First-principles data

PbSi2N4 [Imma]; PBE0; computed minimum direct band gap: 1.982 eV
CdZnTe2 [P-3m1]; LDA (remark: doubtful: the gap is so narrow that the bands may be crossed or inverted); computed minimum direct band gap: 0.160 eV